DFT results

WMoO6 in Pmm2, -1.2% biaxial strain in the (001) plane; HSE06@PBE; calculated Eg^dir: 2.401 eV
PbCdSe2 in Cm; HSE06@PBE; calculated Eg^dir: 1.418 eV
SnGeSi2O8 in Pm, No. 6; GW (G0W0 from PBE); calculated Eg^dir: 4.526 eV
ScBiSe2Te in R3m, No. 160; PBE+D3(BJ); calculated Eg^dir: 0.743 eV